Calculated properties

## Mn4Pd3Ni intermetallic [P4/mmm, No. 123]
PBEsol+DMFT results
long-time d-shell moment in the paramagnet (maximum over sites): 3.978 Bohr magnetons
max. instantaneous d moment: 4.058 Bohr magnetons

## NbWSe2Te2 [P3m1]
PBEsol+DMFT results
long-time d-shell moment in the paramagnet (maximum over sites): 0.268 Bohr magnetons
max. instantaneous d moment: 1.737 Bohr magnetons
QP mass enhancement: 1.155

## Pt7Ni2 intermetallic [P-31m, No. 162]
PBEsol+DMFT results
long-time d-shell moment in the paramagnet (maximum over sites): 0.554 Bohr magnetons
max. instantaneous d moment: 1.061 Bohr magnetons
QP mass enhancement: 1.576

## copper iron sulfide CuFeS2 [C2, No. 5]
PBEsol+DMFT results
long-time d-shell moment in the paramagnet (maximum over sites): 1.301 Bohr magnetons
max. instantaneous d moment: 2.178 Bohr magnetons
QP mass enhancement: 2.091

## Cr7Ir intermetallic [I4/mmm, No. 139]
PBEsol+DMFT results
long-time d-shell moment in the paramagnet (maximum over sites): 0.592 Bohr magnetons
max. instantaneous d moment: 2.189 Bohr magnetons
QP mass enhancement: 1.517

## barium titanium tantalum oxide Ba2TiTaO6 [P4/mmm, No. 123], lattice fixed to that of Ba2ZrTaO6
PBEsol+DMFT results
long-time d-shell moment in the paramagnet (maximum over sites): 0.636 Bohr magnetons
max. instantaneous d moment: 1.329 Bohr magnetons
QP mass enhancement: 2.237

## SrIrNiZn intermetallic [R3m, No. 160]
PBEsol+DMFT results
long-time d-shell moment in the paramagnet (maximum over sites): 0.115 Bohr magnetons
max. instantaneous d moment: 0.988 Bohr magnetons
QP mass enhancement: 1.263

## BaNiGa intermetallic [P6_3/mmc, No. 194]
PBEsol+DMFT results
long-time d-shell moment in the paramagnet (maximum over sites): 0.073 Bohr magnetons
max. instantaneous d moment: 0.967 Bohr magnetons
QP mass enhancement: 1.163

## Ir2NiAgAl4 [Cmmm]
PBEsol+DMFT results
long-time d-shell moment in the paramagnet (maximum over sites): 0.014 Bohr magnetons
max. instantaneous d moment: 0.918 Bohr magnetons
QP mass enhancement: 1.035

## ScNi4Cu intermetallic [F-43m, No. 216]
PBEsol+DMFT results
long-time d-shell moment in the paramagnet (maximum over sites): 0.138 Bohr magnetons
max. instantaneous d moment: 1.009 Bohr magnetons
QP mass enhancement: 1.562

## Sc2NiPtSb2 [P-4m2]
PBEsol+DMFT results
long-time d-shell moment in the paramagnet (maximum over sites): 0.000 Bohr magnetons
max. instantaneous d moment: 0.958 Bohr magnetons
QP mass enhancement: 1.046

## cobalt aluminum silicide Co3Al2Si [P4/mmm, No. 123]
PBEsol+DMFT results
long-time d-shell moment in the paramagnet (maximum over sites): 0.261 Bohr magnetons
max. instantaneous d moment: 1.325 Bohr magnetons
QP mass enhancement: 1.520

## HfZrMn4 [F-43m], +0.5% uniaxial strain along [110]
PBEsol+DMFT results
long-time d-shell moment in the paramagnet (maximum over sites): 0.821 Bohr magnetons
max. instantaneous d moment: 2.185 Bohr magnetons
QP mass enhancement: 1.845

## ZrRu4Al3 intermetallic [P4/mmm, No. 123]
PBEsol+DMFT results
long-time d-shell moment in the paramagnet (maximum over sites): 0.136 Bohr magnetons
max. instantaneous d moment: 1.427 Bohr magnetons
QP mass enhancement: 1.177

## Mo2H [I41/amd], on the lattice of V2H
PBEsol+DMFT results
long-time d-shell moment in the paramagnet (maximum over sites): 0.106 Bohr magnetons
max. instantaneous d moment: 1.717 Bohr magnetons
QP mass enhancement: 1.096

## TiAs [P63/mmc], +1.5% uniaxial strain along [11-20]
PBEsol+DMFT results
long-time d-shell moment in the paramagnet (maximum over sites): 0.132 Bohr magnetons
max. instantaneous d moment: 1.617 Bohr magnetons
QP mass enhancement: 1.202